compound, symmetry, case, measured, method, remark, result
VRuCoNi, Pmmm, -, -, PET-OMat-S (machine-learned potential), -, E_form -0.17 eV atom⁻¹
In9GaPb2, P4/mmm, +1.5% biaxial strain in the (010) plane, -, PBEsol, doubtful, E_strain 2.979 meV atom⁻¹
ZrNbCoSi2, I-4m2, -, -, mBEEF, -, net magnetic moment μ 0.41 μB per atom
PtNiAl2, Fm-3m, -, -, PBEsol, without LO-TO splitting, highest optical phonon frequency at Γ 321 cm-1
In6PAs5, C222, -, -, HSE06, -, calculated bandgap 0.52 eV
Ir7Sn, Fm-3m, on the lattice of Pt7Sn, -, r²SCAN, -, calculated bandgap 0.00 eV
Hf3Ru4Zn, R-3m, -, -, PET-OMat-S (machine-learned potential), -, softest optical mode frequency at q = 0 (negative if unstable) 93.62 cm-1
TlSeS, P21/c, -, -, PBEsol, -, m_e* 0.81 m_0
HfMn2AsP, I4mm, -, -, PBEsol, -, average volume per atom 13.6 A^3/atom
ScHf3Co8, R3m, -, -, MACE-MPA-0 (machine-learned potential), -, Hill shear modulus 53.12 GPa; Young's modulus E in the Hill approximation 144.4 GPa; single-crystal elastic constant C11 245.1 GPa; single-crystal elastic constant C12 135.9 GPa; single-crystal elastic constant C13 130.8 GPa; single-crystal elastic constant C33 251.0 GPa
ordered ZrS1.5Se0.5, Fmm2, at 4 GPa, -, GFN1-xTB (tight binding), -, average volume per atom 18.5 A^3/atom
Ga4Al3P6As, R3m, -, -, r²SCAN, -, hole conductivity effective mass (directional harmonic mean) 0.337 m_0
magnesium germanium arsenide (MgGeAs2), I-42d, -1.2% biaxial strain in the (100) plane, -, GLLB-SC, -, hole conductivity effective mass (directional harmonic mean) 0.218 m_0
Ga2AlP2As, Pmm2, -, -, PBEsol, -, hole conductivity effective mass (directional harmonic mean) 0.221 m_0
fluorite-type PtSn2, Fm-3m, "+1.5% biaxial strain in the (111) plane, other dimensions held", -, HSE06, -, density of states within about 0.2 eV of the Fermi energy 0.283 states/eV per atom; avg. Fermi velocity v_F 10.56 10⁵ m/s; E_strain 7.432 meV atom⁻¹; mean in-plane stress (negative in compression) 3.411 GPa
delafossite YCuO2, R-3m, -2.4% biaxial strain in the (10-10) plane, unstrained YCuO2 (phase not stated): optical gap 3.5 eV, GW (G₀W₀@PBE), -, calculated bandgap 3.63 eV